Simulation summary

At the r2SCAN on HSE06 geometries level, a complex of an yttrium-on-aluminum substitution and a silicon-on-aluminum substitution (YAl–SiAl) in α-aluminum(III) oxide (R-3c, No. 167) (charge 0, spin 1/2, about C3 symmetry, nucleus: O with 4 Al at 1.86 to 2.00 Å, 4.91 Å from the atom with the most spin, mean of 3 alike) (remark: this charge is never the stable one) shows a ¹⁷O quadrupolar coupling constant CQ of 2.78 MHz and an integrated spin magnetization in the atom's Voronoi volume of 0.003 electrons.